Calculated properties

| crystal | symmetry | case | method | remark | result |
|---|---|---|---|---|---|
| InZn2AgS4 | I-42m | F at the S position (FS) | r2SCAN with HSE06 band edges | - | transition level above valence band (+1/-1) 1.60 eV; transition level below conduction band (+1/-1) 0.57 eV |
| rubidium tetrabromoaurate | P21/c | interstitial Au (Au_i) | r2SCAN+rVV10 with HSE06 band edges | further charges may be stable | transition level above valence band (+2/+1) 0.05 eV; transition level below conduction band (+2/+1) 2.38 eV |
| ScTeO3F | Pnna | interstitial O (O_i) | r2SCAN with HSE06 band edges | further charges may be stable | transition level above valence band (0/-2) 2.09 eV; transition level below conduction band (0/-2) 2.50 eV |
| 2H-molybdenum disulphide | P63/mmc | Na at the Mo position (NaMo) | DFT-HSE06 | - | transition level above valence band (0/-1) 0.16 eV; transition level below conduction band (0/-1) 1.29 eV; transition level above valence band (-1/-2) 0.97 eV; transition level below conduction band (-1/-2) 0.48 eV |
| strontium orthogermanate | P21/c | As at the Ge position (AsGe) | r2SCAN with HSE06 band edges | - | transition level above valence band (+1/-1) 4.03 eV; transition level below conduction band (+1/-1) 1.49 eV |
| In2Te2Se | Cc | interstitial Te | DFT-HSE06 | - | transition level above valence band (+2/+1) 0.41 eV; transition level below conduction band (+2/+1) 1.28 eV; transition level above valence band (+1/0) 0.76 eV; transition level below conduction band (+1/0) 0.93 eV |
| Mo4BiCs5O16 | C2/c | Bi on the Mo site (BiMo), on the 8f position with (x, y, z) = (0.21, 0.31, 0.64) | DD-RSH-CAM | - | transition level above valence band (0/-1) 3.73 eV; transition level below conduction band (0/-1) 2.91 eV |
| hexagonal gallium(III) sulfide | P61 | P at the S position (PS), crystallographic site 6a located at 0.0, 0.35, 0.87 | DFT-HSE06 | - | transition level above valence band (+1/0) 0.36 eV; transition level below conduction band (+1/0) 2.57 eV; transition level above valence band (0/-1) 0.78 eV; transition level below conduction band (0/-1) 2.14 eV |
| Cd2SnSiP4 | I-4 | P vacancy | r2SCAN with HSE06 band edges | - | transition level above valence band (+1/0) 0.96 eV; transition level below conduction band (+1/0) 1.00 eV; transition level above valence band (0/-1) 1.20 eV; transition level below conduction band (0/-1) 0.75 eV |
| ZnTmCsTe3 | Cmcm | Al at the Zn position (AlZn) | r2SCAN+rVV10 with HSE06 band edges | 4f levels left out | transition level above valence band (+1/-1) 1.93 eV; transition level below conduction band (+1/-1) 0.16 eV |
| BaCu2Se2 | Pnma | Cu vacancy, site 4c at 0.06 0.25 0.89 | r2SCAN with HSE06 band edges | - | transition level above valence band (0/-1) 0.03 eV; transition level below conduction band (0/-1) 1.66 eV |
| cubic antiperovskite K3OI | - | H in an interstitial position (H_i) | r2SCAN+rVV10 with HSE06 band edges | further charges may be stable | transition level above valence band (+1/-1) 2.21 eV; transition level below conduction band (+1/-1) 0.16 eV |
| BaZnSnS4 | Fdd2 | Sb on Sn's site, site 16b at 0.11 0.38 0.75 | r2SCAN+rVV10 with HSE06 band edges | - | transition level above valence band (+1/0) 1.82 eV; transition level below conduction band (+1/0) 1.60 eV; transition level above valence band (0/-1) 2.14 eV; transition level below conduction band (0/-1) 1.28 eV |
| calcium acid pyrophosphate | C2/c | N at the O position (NO), 4e Wyckoff site, (x, y, z) = (0, 0.53, 0.25) | r2SCAN with HSE06 band edges | - | transition level above valence band (+3/+2) 0.81 eV; transition level below conduction band (+3/+2) 6.89 eV; transition level above valence band (0/-1) 2.72 eV; transition level below conduction band (0/-1) 4.98 eV |
| Ruddlesden-Popper Sr2TiO4 | I4/mmm | La on Sr's site | r2SCAN with HSE06 band edges | Its formation energy is below zero at every Fermi level, so either the crystal takes up this defect in bulk, or a competing phase that would limit it isn't listed | transition level above valence band (+1/0) 3.52 eV; transition level below conduction band (+1/0) 0.00 eV |
| barium azide | P21/m | O at the N position (ON), 2e Wyckoff site, (x, y, z) = (0.78, 0.25, 0.58) | DD-RSH-CAM | - | transition level above valence band (+1/0) 3.00 eV; transition level below conduction band (+1/0) 3.85 eV; transition level above valence band (0/-1) 4.38 eV; transition level below conduction band (0/-1) 2.47 eV; transition level above valence band (-1/-2) 5.97 eV; transition level below conduction band (-1/-2) 0.88 eV |